Simulation summary

At the harmonic transition-state theory on optB88-vdW//rev-vdW-DF2 level, the dissociation of MoO2Br* into MoO2* and Br* on Si-terminated hexagonal MoSi2(10-11) (remark: the same calculation in rev-vdW-DF2 missed its lab check on barriers) shows a base-10 logarithm of the forward reaction rate constant in s⁻¹ at 200 °C of 6.1, a base-10 logarithm of the forward reaction rate constant in s⁻¹ at 300 °C of 7.2 and a base-10 logarithm of the forward reaction rate constant in s⁻¹ at 400 °C of 7.9. At the r2SCAN+rVV10 level, a MoS2/WS2/MoS2 trilayer with AbA BcB CbC stacking (bottom to top) (sites lettered from the bottom, anions in capitals, strained to a common lattice) (remark: not checked against measurements) shows a net electron transfer from layer 1 to the overlying layer 2 of 0.69 ×10¹² cm⁻² and a net electron transfer from layer 2 to the overlying layer 3 of 0.98 ×10¹² cm⁻². According to transition-state theory on optB88-vdW//r2SCAN+rVV10, the reaction [C8H18O3P]* + Ru(tmm)(CO)3 → [C8H18O3P]Ru(tmm)(CO)2* + CO (Ru(tmm)(CO)3 = tricarbonyl(trimethylenemethane)ruthenium) at a full inhibitor layer of octylphosphonic acid (bound by OctPO3H2 + OH* → PC8H18O3* + H2O; 0.7 per nm²) on methylated amorphous SiO2 with 2.8 Si-CH3/nm² and 1.4 OH/nm² (model of SiOCH) (1.45 nm² cell, gas at 10 Pa) (remark: not checked against measurements; one patch of a glass that a learned potential made; the separated products may be too high; the slab may have a lower form; with estimated vibrations) has a k_B T² d ln k_des/dT for the gaseous product at 250 °C of 0.29 eV and a base-10 logarithm of the product desorption rate constant in s⁻¹ at 250 °C of 11.2. According to RPBE//rev-vdW-DF2, the splitting of an adsorbed H2 molecule into 2 H adatoms on H-precovered Mo(110), initial H coverage 8.0 nm⁻² (1.12 nm² cell) (remark: not checked against measurements; it may split as it lands) has a ΔE of reaction with adsorbates at infinite separation of -0.92 eV. At the HISS level, Cr_Ga in IGZO (P2/m) (with its cations ordered, net spin 2 μB at charge +1 and 3 μB at charge 0) (remark: such barriers missed their lab check, and real ones can be far lower) shows an electron capture barrier E_b (classical, CCD, initial charge state q = +1) of 0.02 eV, a nonradiative electron capture barrier in the Marcus approximation, charge state +1 before capture of 0.03 eV, a classical h⁺ capture barrier (CCD curve crossing, q_initial = 0) of 0.09 eV and a ΔE_b for h⁺ capture (Marcus), initial charge state 0 of 0.06 eV. At the r2SCAN+rVV10 level, polar orthorhombic (space group No. 29) ZrO2 co-substituted with La (3.12% of cation sites) and Y (3.12% of cation sites) plus compensating O-site vacancies (1.56% of O sites) (stress-free, one quasi-random Zr30LaYO63 cell) shows a mean Born charge of lanthanum of 4.26 e, a mean Born charge of zirconium of 5.35 e, a mean Born charge of yttrium of 4.02 e and a mean Born charge of oxygen of -2.68 e. According to r2SCAN+rVV10, H_As in zinc-blende indium(III) arsenide (F-43m) has a Bader charge of the H atom in charge state +2 of -0.43 e and a Bader charge of the H atom in charge state 0 of -0.42 e. At the r2SCAN+rVV10 level, Si-substituted Hf0.5Zr0.5O2 with the tetragonal P42/nmc structure and an Si cation fraction of 6.25% (clamped to the polar phase's (001) plane at -1% biaxial strain, in its own lowest orientation, one quasi-random Hf15Zr15Si2O64 cell) (remark: not checked against measurements; the tetragonal cell is distorted, and is tetragonal only on average) shows a shortest pseudocubic lattice parameter of 4.973 Å, an intermediate-length cell edge in the pseudocubic setting of 5.073 Å and a longest pseudocubic lattice parameter of 5.241 Å. According to DFT-PBEsol, a cluster of 3 Mg atoms on the clean (100) surface of distorted cubic TaN (lowest form found, unreacted with the surface) (remark: the same calculation in r2SCAN+rVV10 missed its lab check; a soft, vacancy-free slab, unlike the real crystal) has an island binding energy per atom with respect to well-separated adatoms (> 0 if bound) of 0.39 eV, a binding energy of one atom to the rest of the adsorbed cluster, relative to an isolated adatom (positive if bound) of 0.62 eV, an energy per metal atom referenced to the bulk phase of the metal of 0.09 eV and an average energy per atom needed to remove all atoms of the cluster from the surface to vacuum as free atoms of 1.63 eV. According to ωB97M-V/SMD//B3LYP-D4, NH3-assisted hydrolysis of the Si–O bond in the SiO2 cluster model SiF3-OSiH3 in aqueous solution (3 further explicit waters, etchant at 1 mol/L, associative path) (remark: this method missed its lab check) has an electronic part (gas phase) of the Gibbs activation barrier at 25 °C of 105.7 kJ/mol, a solvation part of ΔG_act (continuum model, T = 25 °C) of -44.5 kJ/mol, a ΔZPVE term in ΔG‡ (25 °C) of -9.7 kJ/mol, a thermal enthalpy term in the activation free energy at 25 °C of -7.0 kJ/mol and a −TΔS contribution to ΔG‡ at 25 °C of 15.3 kJ/mol. At the r2SCAN with HSE06 band edges level, Sn_Zn in zinc-blende ZnSe (F-43m) shows a most positive stable charge of 2 e and a lowest stable charge state of 0.00 e. At the r2SCAN on r2SCAN+rVV10 geometries level, a missing O atom at the (100) 180° domain wall of ferroelectric orthorhombic HfO2 (space group Pca2₁) (with the tetragonal pattern reversed and the polar layers in register, charge +1, defect at (0.25, 0.75, 0.25) of the non-polar parent's cell, 3-fold O site, one defect per 51 Å² of wall, wall moving with oxygen crossing the cation plane) (remark: not checked against measurements) shows a ΔE‡ for motion of the undefected domain wall, same area of wall of 0.090 eV. At the LC-ωPBE-D3(BJ)/SMD//B3LYP-D4 level, the aqueous reaction Si(OH)2(CH3)2 + HF → SiF(OH)(CH3)2 + H2O (undissociated molecules at 1 mol/L in pure water, no explicit solvent) (remark: checked against only a few measurements; the continuum hydrates HF too weakly) shows a free energy of reaction ΔG_r (T = 25 °C) of -41.8 kJ/mol. At the DFT-r2SCAN level, substitutional Al on the Pd sublattice paired with a single Pd vacancy in Al1 Pd1 (P213) (remark: this method missed its lab check on diffusion in compounds) shows an E_f,eff (300 °C, stoichiometric composition) of 3.13 eV. At the PBE0-D3(BJ) level, gaseous ReCp(CO)2(thf) (thf: tetrahydrofuran) shows an electric dipole moment of 6.05 D, an E_HOMO of -5.37 eV, a theoretical E_gap (HOMO-LUMO) of 4.79 eV, a zero point energy of 581.4 kJ/mol, an absolute entropy at 298 K (standard state) of 524 J/(mol K) and a harmonic frequency of the strongest IR band of 1968 1/cm. According to DFT-r2SCAN, the NiAl(110)/TaN(111)/NiAl(110) sandwich with CsCl-type NiAl and 3 atomic planes of Ta-terminated rock-salt TaN (listed from the bottom up, matched at 8:11:8 surface cells, strained by up to 2.4%, each crystal's close-packed rows turned from the last one's by 8° then 8°) (remark: an idealized interface) has an interface distance d_int between TaN and the top NiAl of 2.28 Å, a d_min(N-Al) between the TaN and the top NiAl of 3.55 Å, a d_min(N-Ni) between the TaN and the top NiAl of 3.48 Å, a d_min(Ta-Al) between the TaN and the top NiAl of 2.65 Å and a d_min(Ta-Ni) between the TaN and the top NiAl of 2.45 Å. At the DFT-r2SCAN level, O hopping between interstitial positions in titanium monosilicide (Pnma) (at the highest saddle for diffusion in three dimensions, O next to 1 Si and 2 Ti) shows a shortest oxygen-silicon distance of 1.63 Å, a shortest oxygen-titanium distance of 1.91 Å, a separation of the oxygen atom from the closest ideal O-neighboring silicon lattice site of 1.20 Å and a jump length λ of the oxygen atom of 1.96 Å. According to HSE06 on r2SCAN geometries, the metal with the most spin at an O vacancy (charge +1) in amorphous GaZnO_x (Ga/Zn = 1/2) (remark: not checked against measurements; a learned potential made the glass; this method's Ga and In couplings were 30 to 70% too small in two measured radicals; the isotropic part lacks core polarization; such forms are almost never the stable ones; some sites may ionize in a larger cell) has an isotropic ⁶⁹Ga hyperfine coupling (mean over 18 sites where that is Ga) of 1777 MHz, an isotropic ⁶⁹Ga hyperfine coupling (lowest of 18 sites where that is Ga) of 860 MHz, an isotropic ⁶⁹Ga hyperfine coupling (highest of 18 sites where that is Ga) of 3778 MHz, a scatter (1σ) of the isotropic ⁶⁹Ga hyperfine coupling (over 18 sites where that is Ga) of 681 MHz, an isotropic ⁶⁹Ga hyperfine coupling (mean over the 13 sites where it's bonded to 3 O) of 1730 MHz and an isotropic ⁶⁹Ga hyperfine coupling (mean over the 5 sites where it's bonded to 4 O) of 1899 MHz. According to r2SCAN+rVV10//rev-vdW-DF2, the loss of one Cl atom from adsorbed Al(CH3)Cl to the Cu(111) surface, leaving Al(CH3)* and Cl* (remark: the same calculation in rev-vdW-DF2 missed its lab check; the saddle has no imaginary mode on a rigid slab) has an activation barrier relative to the adsorbed reactant of 0.20 eV. At the PBE0-D3(BJ)/SMD//B3LYP-D4 level, Si–N bond cleavage in Si(NHSiH3)2F-NHSiH3 (a silicon nitride cluster model) by OH⁻ with N(CH3)4⁺ in aqueous solution (3 further explicit waters, etchant at 1 mol/L, its parts already together, associative path) (remark: this method missed its lab check; ωB97M-V's Si-N barriers are far below those from measured etch rates) shows a Gibbs free energy barrier at 25 °C (largest rise from the reactants or any preceding minimum) of 37.9 kJ/mol and a base-10 logarithm of the per-bond Eyring rate in s⁻¹ at 25 °C and a pre-associated etchant concentration of 1 mol L⁻¹ of 6.1. At the DFT-r2SCAN level, an extra Ru atom in amorphous SiO2 with one OH group per six Si (charge -1, Fermi level at mid-gap, mean over cells' lowest sites) (remark: not checked against measurements; the glass is a bond-switching model) shows a formation energy in the Ru-rich limit (bulk Ru reference) of 5.57 eV and a solution energy referenced to the isolated Ru atom of -0.70 eV. At the optB88-vdW//rev-vdW-DF2 level, the reaction Mo((CH3)3CNH2)((CH3)3CN)(NH2)* → Mo((CH3)3CN)(NH2)* + (CH3)3CNH2* on Mo/N-terminated β-Mo2N(001) (remark: the same calculation in rev-vdW-DF2 missed its lab check; the saddle is mainly another motion than the bond's breaking) shows an activation barrier relative to the adsorbed reactant of 0.54 eV. At the transition-state theory on optB88-vdW//r2SCAN+rVV10 level, tetrakis(ethylmethylamido)hafnium adsorbed on a full inhibitor layer of trimethoxy(propyl)silane (bound by Si(nPr)(OMe)3 → SiC5H13O2* + CH2O* + ½ H2; 2.0 per nm²), less one molecule per cell, on bare (110) face of tungsten (1.48 nm² cell) (remark: not checked against measurements; the reference layer relaxed to a lower form; with estimated vibrations) shows an activation energy of non-dissociative desorption at 250 °C (Arrhenius) of 1.48 eV, a log10 of the rate coefficient for molecular desorption in s⁻¹ at 150 °C of 2.8, a log10 of the rate coefficient for molecular desorption in s⁻¹ at 250 °C of 6.2 and a log10 of the rate coefficient for molecular desorption in s⁻¹ at 350 °C of 8.5. According to optB88-vdW//rev-vdW-DF2, an adlayer of Cp on Ru(10-11) (0.93 nm² cell) (remark: not checked against measurements) has a ΔE_f per adsorbate at 1.1 nm^-2 vs. CH4(g) and H2(g), mean of 3.47 eV, a ΔE_f per adsorbate at 2.2 nm^-2 vs. CH4(g) and H2(g), mean of 3.52 eV and a ΔE_f per adsorbate at 3.2 nm^-2 vs. CH4(g) and H2(g), mean of 3.77 eV. At the RPBE on r2SCAN+rVV10 geometries level, single Ca atom on freestanding monolayer 1H-WSe2 with a V_W defect (remark: not checked against measurements; a trap on the path costs more to leave; from below, a trap on the path costs more to leave; assumes that the spin changes freely; leaving the opening costs more) shows an E_b(top→bottom) through the sheet, referenced to the landing site of 0.57 eV and an activation energy for passing through the sheet from below, starting from the landing site of 0.57 eV. At the r2SCAN+rVV10 level, polar orthorhombic (Pca21) HfO2 with Mg on 3.12% of the cation sites and compensating vacancies on 1.56% of the O sites ((111) film at 0% biaxial strain, one quasi-random Hf31MgO63 cell, uniform polarization reversal with the polar and spacer layers swapping roles) (remark: another path to the same state is lower) shows a V_TS per cation of 34.68 Å³ and a theoretical E_g (at the transition state) of 4.46 eV. At the rev-vdW-DF2 level, dissociation of adsorbed SiHF2 into SiF2* and H* on Si-terminated Mo3Si(110) (remark: not checked against measurements) shows a ΔE of reaction with adsorbates at infinite separation of 0.34 eV. At the r2SCAN on HSE06 geometries level, Al on Si's site next to a vacancy of N in β-Si3N4 (P63/m) (charge -1, spin 1/2, on the N site with 3 Si at a mean 1.73 Å, about Cs symmetry, nucleus: N with 3 Si at 1.73 to 1.76 Å, 3.6 Å from the atom with the most spin, mean of 2 alike) shows a ¹⁴N nuclear quadrupole coupling constant of -2.30 MHz and a spin-up minus spin-down electron count in the atom's Voronoi cell of 0.014 electrons. According to DFT-PBEsol, Ce-doped Pca21 HfO2, 12.5% of cation sites, with (010)-layered dopants occupying adjacent cation planes in sequence (stress-free, Hf28Ce4O64 cell) (remark: not checked against measurements) has an ε_∞ (mean) of 5.49. At the B3LYP-D4/C-PCM level, the first intermediate in the aqueous cleavage of the Si-N bond of Si(NH2)2(OH)-NHSiH3 (a cluster model of silicon nitride) by H2O2 (keeping its O-O bond) (3 further explicit waters, etchant at 1 mol/L, associative path; at this point: adduct) shows a distance between the central Si and the leaving N of 1.733 Å. According to B3LYP-D4/C-PCM, the first intermediate in the aqueous cleavage of the Si-C bond of Si(CH2SiH3)(OH)2-CH2SiH3 (a cluster model of SiC or SiCO) by HF (3 further explicit waters, etchant at 1 mol/L, dissociative path; at this point: with the bond broken and nothing in its place) has a distance between the central Si and the leaving C of 3.869 Å. According to ωB97X-D3(BJ), the ScCl3···CH3OH precursor complex on the gas-phase protolysis pathway to Sc(CH3O)Cl2 + HCl (singlet) has an entropy change from the isolated reactants at 298 K and 1 bar of -134.5 J/(mol K) and a sum of Hirshfeld atomic charges Σq over the fragment from reactant 1 of -0.32 e.